{"formula": "Ni₃Cu", "sg": "P4/mmm", "xc": "DFT-r2SCAN", "E_form [eV per atom]": 0.0}
{"formula": "Y₃CAs", "sg": "Cmcm", "xc": "DFT-r2SCAN", "occupied As 4p band centre relative to E_F [eV]": -3.04}
{"formula": "Ac₃VN₅", "sg": "I4/mcm", "xc": "DFT-r2SCAN", "NN V–N separation [angstrom]": 1.80, "NN Ac–N separation [angstrom]": 2.59}
{"formula": "Mg14GaBi", "sg": "Amm2", "xc": "DFT-r2SCAN", "computed E_gap [eV]": 0.0}
{"formula": "MgZn₄Co₆O₁₆", "sg": "Cm", "xc": "r2SCAN+U", "energy separation between the spin-up and spin-down valence band maxima [eV]": 0.05, "spin splitting between the conduction band edges [eV]": 0.56}
{"formula": "Ba5AgIn4", "sg": "P4/mmm", "xc": "DFT-r2SCAN", "real part of the dielectric function at 633 nm": -6.8, "imaginary relative permittivity (2nk) at 633 nm": 13}
{"formula": "Rb4HgBr6", "sg": "R-3c", "xc": "r2SCAN+rVV10", "E above hull [meV per atom]": 0.0, "atomisation energy per atom [eV per atom]": 2.79, "ρ [g/cm³]": 4.33, "ΔH_f (incl. SOC) [eV per atom]": -1.612}
{"formula": "PaHICl", "sg": "R3m", "xc": "r2SCAN+rVV10", "degree of spin polarization of the current [%]": 100}
{"formula": "CaPd₂Ga₅", "sg": "Immm", "xc": "DFT-r2SCAN", "elastic modulus c11 [GPa]": 119, "elastic modulus c12 [GPa]": 64.5, "elastic modulus c13 [GPa]": 46.0, "elastic modulus c22 [GPa]": 130, "elastic modulus c23 [GPa]": 83.3, "elastic modulus c33 [GPa]": 153}
{"formula": "Bi₂MnRuO₈", "sg": "Cmmm", "xc": "r2SCAN+U", "NN Ru–O separation [angstrom]": 1.93, "NN Mn–O separation [angstrom]": 1.94, "NN Bi–O separation [angstrom]": 2.14}
{"formula": "VNi₂Ru", "sg": "P4/mmm", "xc": "DFT-r2SCAN", "wavelength of the dip in reflectivity [nm]": 480, "R_min at the reflectivity dip [%]": 66}
{"formula": "Sr₃LaAl₃TaO₁₂", "sg": "Cmmm", "xc": "DFT-r2SCAN", "ρλ along the worst axis [×10⁻¹⁶ Ω m²]": 57.9, "degree of spin polarization of the current [%]": -81}
{"formula": "NaCu₃ZrTe₄", "sg": "P-43m", "xc": "DFT-HSE06", "computed E_gap [eV]": 2.4}
{"formula": "SrZrPd₂Sb₂", "sg": "P-3m1", "xc": "DFT-HSE06", "computed E_gap [eV]": 0.0}
{"formula": "CrMnFeAl", "sg": "R3m", "xc": "DFT-r2SCAN", "DOS at E_F [per eV per atom]": 0.48}
{"formula": "Nb₂MnFe₃", "sg": "R-3m", "xc": "DFT-r2SCAN", "incompressibility [GPa]": 161}
{"formula": "SrCaZnGe", "sg": "F-43m", "xc": "DFT-r2SCAN", "volume per atom [Å³/atom]": 26}
{"formula": "Li₂Ni₅O₁₀", "sg": "C2/m", "xc": "r2SCAN+U shifted to the HSE06 gap", "refractive index (589 nm, nearly ⊥ ab plane)": 2.36, "RI at 589 nm (vibration direction 7° from a)": 3.00, "refractive index for 589 nm light polarised parallel to the b-axis": 3.04}
{"formula": "Pb₄O₂SBr₂", "sg": "C2/m", "xc": "r2SCAN+rVV10", "electron effective mass m_e* along the b direction [mₑ]": 0.22, "electron m* at 21° relative to [10−1] [mₑ]": 0.26, "electron m* at 19° relative to [101] [mₑ]": 0.56}
{"formula": "Mn₂B₃", "sg": "Cmcm", "xc": "DFT-r2SCAN", "elastic modulus c44 [GPa]": 188, "elastic modulus c55 [GPa]": 151, "elastic modulus c66 [GPa]": 151}
{"formula": "C₉H₂₀Cl₂N₂O₅Pt", "sg": "P-1", "xc": "r2SCAN+rVV10", "electron DOS mass m_de [mₑ]": 3.1, "effective density of states in the conduction band at room temperature [per cm³]": 1.3e+20, "energy separation between the two lowest conduction bands [eV]": 0.04, "density-of-states mass m_d* for holes [mₑ]": 15, "effective valence band density of states (300 K) [per cm³]": 1.5e+21, "E(VB) − E(VB−1) [eV]": 0.05}
{"formula": "Mn3GeBr8", "sg": "R-3m", "xc": "r2SCAN+U+rVV10", "volume per atom [Å³/atom]": 28}
{"formula": "FrAmNb2O7", "sg": "Pmc21", "xc": "DFT-r2SCAN", "total magnetic moment per atom [μB per atom]": 0.5}
{"formula": "Cr3Se2S2", "sg": "C2/m", "xc": "DFT-r2SCAN", "remark": "metallic, and in good metals electrons carry most of the heat", "K/μ": 2.00, "longitudinal sound velocity [km/s]": 5.20, "shear wave velocity [km/s]": 2.85, "mean acoustic wave velocity [km/s]": 3.18, "Debye temperature θ_D [K]": 358, "minimum lattice thermal conductivity κ_min [W/(m·K)]": 0.87}